Calculated properties

- MgO(111) pre-hydroxylated to 13.1 bridging OH per nm², with 4.4 HCl per nm² subsequently adsorbed, removal of one surface atom as H2O(g), 0.92 nm² supercell: rev-vdW-DF2//r²SCAN+rVV10 (remark: not checked against measurements; a rebuilt layer, which a real surface needn't reach; an upper bound) removal energy (at the easiest site found, with any ligands taken from the surface) 0.83 eV
- an N vacancy with added H near the interface of Si3N4 on the polar faces of GaN, 3.9 Å into the GaN from interface 1, the Ga face, (0001), of GaN against Si3N4: HSE06 hybrid DFT (remark: one site in one model; this method missed its lab check) isotropic Ga-69 hyperfine coupling of the atom with the most spin (charge state +1) 713.6 MHz
- In-Ga-O in the amorphous phase (In:Ga at. ratio 2:1), In atom (bonded to 6 O; 3.72 Å from the defect) at an O vacancy (charge 0; the missing O was bonded to 2 In and 2 Ga; nearest metals Ga at 1.6 Å, Ga at 1.7 Å, In at 2.6 Å, In at 2.8 Å and Ga at 3.4 Å): r2SCAN meta-GGA (remark: not checked against measurements; a learned potential made the glass; includes a lasting rearrangement of the glass; with the core hole its sign may differ) initial-state In 1s binding-energy shift (relative to its element's mean in the defect-free film) -0.06 eV, initial-state In 1s binding-energy shift (relative to the same atom without the defect) 0.17 eV
- product complex for the gas-phase protonolysis reaction WCl4F + HF → WCl3F2 + HCl, doublet state: ωB97M-V//ωB97X-D3(BJ) (remark: not checked against measurements; strong spin-orbit coupling is left out) enthalpy at 298 K relative to the separated reactants -57.8 kJ/mol
- Si3N4 on the polar planes of Al0.25Ga0.75N, N atom (bonded to 3 Si at 1.66 to 1.76 Å; 5.3 Å from the defect's centre; 5.4 Å into the amorphous Si3N4 from the interface at the metal face (0001) of Al0.25Ga0.75N) at an N vacancy (charge 0; spin moment 1 μB; 3.7 Å into the amorphous Si3N4 from the interface at the N face (000-1) of Al0.25Ga0.75N) in a stack: PBEsol ΔSCF on HSE06 geometries (remark: atoms' shifts narrowly missed their lab check; one small model of the interface; the carrier is trapped on other atoms nearby) initial-state part of the N 1s shift (relative to the same atom without the defect) 0.10 eV, final-state (screening) part of the N 1s shift (relative to the same atom without the defect) -0.01 eV
- reaction Ti(cyclo[CCHCHCHCHCH])(C6H6)* → Ti(C6H6)* + cyclo[CCHCHCHCHCH]* on Si-terminated TiSi(210) (axes b < c < a): optB88-vdW//rev-vdW-DF2 (remark: the same calculation in rev-vdW-DF2 missed its lab check; an adsorbate's ring lies on the surface, and has nearly left its metal; the saddle has no imaginary mode on a rigid slab) activation barrier from the adsorbed reactant 0.32 eV
- gas-phase reaction of MeCpPtMe3 with SiCl4 to give MeCpPtMe2Cl and SiCl3CH3: transition-state theory with Eckart tunneling on ωB97M-V//ωB97X-D3(BJ) (remark: not checked against measurements; part of the path wasn't followed, so the barrier may be higher) log10 of the reaction probability per collision (100 °C, high-pressure limit) -29.7, log10 of the reaction probability per collision (200 °C, high-pressure limit) -24.8, log10 of the reaction probability per collision (300 °C, high-pressure limit) -21.5, log10 of the reaction probability per collision (400 °C, high-pressure limit) -19.2
- diffusion of the pair of substitutional In and a vacancy on Al sites along the Σ5 (310)[001] symmetric tilt grain boundary in L12 Al3Sc: DFT (PBEsol) (remark: not checked against measurements) segregation energy from the same defect in bulk Al3Sc (negative if bound) -1.32 eV
- In-Ga-Zn oxide (amorphous, 3:2:1 metal atomic ratio), O atom (neighbours Ga at 1.84 Å (which has 4 O), In at 2.12 Å (5 O), In at 2.21 Å (6 O); 2.47 Å from the defect) at an O vacancy (charge 0; the missing O was bonded to 2 In and 2 Ga; nearest metals Ga at 1.7 Å, Ga at 1.8 Å, In at 2.0 Å, In at 2.4 Å and In at 3.5 Å), broadening width 1 eV, energies corrected to reproduce the experimental peak in ZnO: LAK with a full core hole on r²SCAN geometries (remark: such values missed their lab check; a learned potential made the glass; includes a lasting rearrangement of the glass) onset of the O K-edge absorption (where the cross-section reaches 0.25 Mb) 531.69 eV, centroid of the O K-edge absorption (over 528 to 548 eV) 538.29 eV, peak energy of the O K-edge absorption (1st of 2 peaks) 534.1 eV, peak energy of the O K-edge absorption (2nd of 2 peaks) 537.9 eV
- amorphous SiO2 slab bearing 4.1 OH per square nanometer of surface, band of the bend of OH bonded to Si (mixed with the Si-O stretch of OH bonded to Si; 2 modes per cell) at the reacting site before the step O-H* + O-HfI3* → (O)2HfI2* + HI (earlier: HfI4 binds at O-H and loses I as HI), 1.5 nm² surface cell: r²SCAN+rVV10 (remark: not checked against measurements; one small patch, and a learned potential made the glass) infrared intensity (per cell, field normal to the surface) 29 km/mol
- gaseous Zr2(NMe2)8 in the saturated vapor over solid Zr2(NMe2)8, hypothetical molecular crystal, C2/c, primitive cell containing 2 f.u., structure prototype: the Hf analog: rev-vdW-DF2 (remark: this method missed its lab check on differences between like compounds; melting and decomposition are ignored; this method overstates metal-organics' vapor pressures, on average over tenfold; a very soft mode may overstate the entropy and pressure; this functional's sublimation energies depend on the pseudopotentials) mole fraction (at the temperature where the vapor pressure is 1 Torr) 8.3e-11
- In-Ga-Zn oxide (amorphous, 1:4:1 metal atomic ratio), Ga atom (bonded to 5 O; 2.90 Å from the defect) at an O vacancy holding one H (charge -1; as H on metal; the missing O was bonded to 2 Ga and 1 Zn; nearest metals Zn at 1.6 Å, Ga at 1.7 Å, Ga at 1.9 Å, Ga at 3.2 Å and Ga at 3.2 Å): r2SCAN meta-GGA (remark: not checked against measurements; a learned potential made the glass; metals trap two of the electrons, and in HSE06 such forms are almost never as stable as charge +1; without the cell's charged background, about 0.2 eV higher per unit of positive charge; with the core hole its sign may differ) initial-state Ga 1s binding-energy shift (relative to its element's mean in the defect-free film) -0.62 eV, initial-state Ga 1s binding-energy shift (relative to the same atom without the defect) -0.42 eV
- the reaction AlH(EtCp)* → AlH* + (EtCp)* on Al-terminated Ni2Al3(10-11): harmonic transition-state theory on RPBE//rev-vdW-DF2 log10 of the forward rate constant in s⁻¹ (200 °C) 6.2, log10 of the forward rate constant in s⁻¹ (300 °C) 7.3, log10 of the forward rate constant in s⁻¹ (400 °C) 8.1, log10 of the backward rate constant in s⁻¹ (300 °C, per site at unit coverages) 4.6
- zinc oxide (ZnO), boron incorporated on the oxygen sublattice (BO), charge state +3, off-site B (interstitial–vacancy-like), free-carrier scattering neglected, defect concentration 1×10²⁰ cm⁻³: HSE06 (partly with r²SCAN force constants) + T-matrix and Boltzmann transport (remark: the same calculation in r2SCAN missed its lab check on dopants that give free carriers; the defect's scattering is probably a little low; from a small supercell, whose images affect the defect strongly; the force constants are rough) mean phonon-defect scattering rate (1.5 THz) 120 ns⁻¹, mean phonon-defect scattering rate (2 THz) 170 ns⁻¹, mean phonon-defect scattering rate (3 THz) 160 ns⁻¹, mean phonon-defect scattering rate (4 THz) 180 ns⁻¹
- cubic Y2O3 in Ia-3, interstitial Mn: HSE06 hybrid DFT (remark: a lower state may be missing; this method missed its lab check on levels) zero phonon line (electron capture at charge +3) 3.90 eV, relaxation energy (electron capture at charge +3) 1.92 eV, emission peak if radiative (electron capture at charge +3) 1.98 eV, emission width at 300 K (electron capture at charge +3) 0.88 eV
- β-Ga2O3 in C2/m, aluminum-calcium pair (AlGa–CaGa), charge state -1, at the Ga site coordinated by 6 O at 1.94–2.07 Å: r2SCAN meta-GGA (remark: such values missed their lab check) initial-state O 1s binding-energy shift from the perfect crystal (one atom 1.3 Å from the defect's centre) -1.37 eV, initial-state O 1s binding-energy shift from the perfect crystal (one atom 1.5 Å from the defect's centre) -0.92 eV, initial-state O 1s binding-energy shift from the perfect crystal (one atom 2.4 Å from the defect's centre) -0.43 eV, initial-state O 1s binding-energy shift from the perfect crystal (one atom 2.5 Å from the defect's centre) -0.50 eV, initial-state O 1s binding-energy shift from the perfect crystal (one atom 2.7 Å from the defect's centre, the lower in value of 2 sorts there) -1.21 eV, initial-state O 1s binding-energy shift from the perfect crystal (one atom 2.7 Å from the defect's centre, the higher in value of 2 sorts there) -0.85 eV